Simulation summary

* (0001) Tb2O3 surface in P-3m1, #164, t_film = 11.5 Å: DFT (r2SCAN) (remark: doubtful: the cell isn't fully relaxed) surface energy 5.86 J/m²
* (110) Ag4CuIn surface in P4/mmm, #123, t_film = 4.2 Å: r²SCAN+D3(BJ) surface energy 1.24 J/m²
* (10-11) WN2 surface in P6422, #181, t_film = 15.8 Å: PET-MAD-S 1.6+D3(BJ) (machine-learned potential) surface energy 1.59 J/m²
* (100) SrMgPd surface in Pnma, #62, t_film = 15.0 Å: DFT (PBEsol) surface energy 0.93 J/m²
* (100) Nb5Pd2 surface in I4/mmm, #139, t_film = 6.6 Å: r²SCAN+SOC (remark: doubtful: it includes the strain energy of another functional's geometry) surface energy 2.57 J/m²
* WIr2Al8 in Immm, (001) surface, 11.0 Å film: TM (remark: doubtful: it includes the strain energy of another functional's geometry) surface energy 2.26 J/m²
* (11-20) MgPb2SSe2 surface in P3m1, #156, t_film = 4.1 Å: DFT (PBEsol) surface energy 0.26 J/m²
* Y3PtIn5 in P-62m, (10-10) surface, 6.4 Å film: PET-OMat-S (machine-learned potential) surface energy 0.88 J/m²
* (11-20) BaLaAu2Sn2 surface in P-3m1, #164, t_film = 9.6 Å: N12 (remark: doubtful: it includes the strain energy of another functional's geometry) surface energy 0.75 J/m²
* (010) Y4Co4Ga surface in C2/m, #12, t_film = 6.0 Å: HISS (remark: doubtful: it includes the strain energy of another functional's geometry) surface energy 0.28 J/m²
* (010) HfRh6Al5 surface in Cmmm, #65, t_film = 18.9 Å: SOGGA (remark: doubtful: it includes the strain energy of another functional's geometry) surface energy 2.11 J/m²
* (100) Al2BAs3 surface in Imm2, #44, t_film = 11.2 Å: MS-B86bl (remark: doubtful: it includes the strain energy of another functional's geometry) surface energy 0.64 J/m²
* (100) SrRhZn surface in P4/nmm, #129, t_film = 11.2 Å: TM (remark: doubtful: it includes the strain energy of another functional's geometry) surface energy 1.08 J/m²
* (010) Bi5Sb7 surface in Cm, #8, t_film = 19.9 Å: hybrid DFT (HSE06) (remark: doubtful: it includes the strain energy of another functional's geometry) surface energy 0.50 J/m²
* (11-20) Ni3CuAl3 surface in R3m, #160, t_film = 6.7 Å: DFT (PBEsol) surface energy 1.57 J/m²
* (010) Mg5VO6 surface in C2/m, #12, t_film = 13.4 Å: LDA+U (remark: doubtful: it includes the strain energy of another functional's geometry) surface energy 2.71 J/m²
* LaNiBN in P4/nmm, (100) surface, 3.7 Å film: MACE-MPA-0 (machine-learned potential) surface energy 1.21 J/m²
* (110) MnPd4Al5 surface in P4/mmm, #123, t_film = 6.4 Å: hybrid DFT (HSE06) (remark: doubtful: it includes the strain energy of another functional's geometry) surface energy 1.31 J/m²
* (110) Pd5CuIn4 surface in P4/mmm, #123, t_film = 9.1 Å: DFT (r2SCAN) surface energy 0.96 J/m²
* (101) LaTaO4 surface in I41/a, #88, t_film = 9.7 Å: HSEsol (remark: doubtful: it includes the strain energy of another functional's geometry) surface energy 1.05 J/m²
* (10-10) Sc4RhPd2Ga surface in R-3m, #166, t_film = 6.7 Å: DFT (PBEsol) surface energy 1.62 J/m²
* (110) MgAgBi surface in F-43m, #216, t_film = 7.0 Å: HSEsol (remark: doubtful: it includes the strain energy of another functional's geometry) surface energy 0.63 J/m²
* SrCaAuAg in F-43m, (110) surface, 7.9 Å film: MS0 (remark: doubtful: it includes the strain energy of another functional's geometry) surface energy 0.57 J/m²
* ZrTa4C5 in I4/mmm, (110) surface, 9.0 Å film: DFT (r2SCAN) surface energy 1.54 J/m²
* (10-10) CsVI3 surface in P63/mmc, #194, t_film = 6.9 Å: DFT (r2SCAN) (remark: not the ground state) surface energy 0.09 J/m²
* (10-10) Ba2BiI surface in R-3m, #166, t_film = 13.1 Å: r²SCAN+D4+SOC (remark: doubtful: it includes the strain energy of another functional's geometry) surface energy 0.67 J/m²
* (110) ordered ScSe0.8S0.2 surface in I4/m, #87, t_film = 12.0 Å: r²SCAN+SOC surface energy 0.73 J/m²
* AgGaO2 in Pna21, (100) surface, 13.6 Å film: DFT (PBEsol) surface energy 0.85 J/m²
* (10-11) RaCd2Sb2 surface in P-3m1, #164, t_film = 11.1 Å: hybrid DFT (HSE06) surface energy 0.27 J/m²
* (10-10) WRh3 surface in P63/mmc, #194, t_film = 14.1 Å: TM (remark: doubtful: it includes the strain energy of another functional's geometry) surface energy 3.03 J/m²
* (001) Ti3Cu2Al4 surface in C2/m, #12, t_film = 6.8 Å: BEEF-vdW (remark: doubtful: it includes the strain energy of another functional's geometry) surface energy 1.74 J/m²
* (001) ZnO2 surface in Pa-3, #205, t_film = 4.9 Å: WC surface energy 0.87 J/m²